DFT results

WMo3O12 [Pm] was studied in HSEsol, where its theoretical direct band gap equals 3.567 eV.
Within DFT-PBE, TiCoAl2 [P4/mmm] is found to have a theoretical bandgap of 0.00 eV.
Ca2YInSe5 [Cmc21, orthorhombic] was studied in DFT-PBEsol, where its atomic volume equals 25.1 Å³ per atom.
HfZrO4 [I41/a, tetragonal] (ε_[001] = -2.4%, uniaxial) was studied in DFT-PBEsol, where its atomic volume equals 10.7 Å³ per atom.
CaSe2 [I4/mmm, tetragonal] (ε_[001] = +3%, uniaxial) was studied in r2SCAN+rVV10, where its lowest ω_opt(Γ) (< 0 if imaginary) equals 40.88 cm⁻¹.
Within Stillinger-Weber (force field), Zn2Hg2Se3Te [Pm, monoclinic] (ε_[100] = +1.2%, uniaxial) is found to have an atomic volume of 26.7 Å³ per atom.
A two-dimensional (2D) nanosheet of CrMoO6 (biaxial in-plane strain ε = +0.5%) was studied in LDA+U, where its directional harmonic mean hole mass ⟨1/mh*⟩⁻¹ equals 1.089 mₑ, its E_strain equals 0.161 meV/atom and its mean in-plane stress (σxx + σyy)/2 (negative in compression) equals 0.657 N/m.
Within DFT-PBE, LaSn2Pb [P4/mmm] is found to have a density of states within about 0.2 eV of the Fermi energy of 0.651 states/eV per atom.